Simulation summary

With RPBE-D3//r2SCAN+rVV10, we obtain for O2 adsorbed on dried amorphous SiO2, with strained, exposed Si and 1.4 free OH per nm² (coverage 0.69 per nm², intact) (remark: the same calculation in r2SCAN+rVV10 missed its lab check; one small patch, and a learned potential made the glass; the surface is metastable, as it has a lower form) an adsorption energy, negative when adsorption is favourable of -0.12 eV. Calculations on COS on a Si(100)-(2×1) slab whose dimer atoms each carry one H (coverage 0.85 per nm², intact) with RPBE-D3//r2SCAN+rVV10 (remark: not checked against measurements; at best metastable, as a reacted form is lower in r2SCAN+rVV10) yield an adsorption energy, negative when adsorption is favourable of -0.17 eV.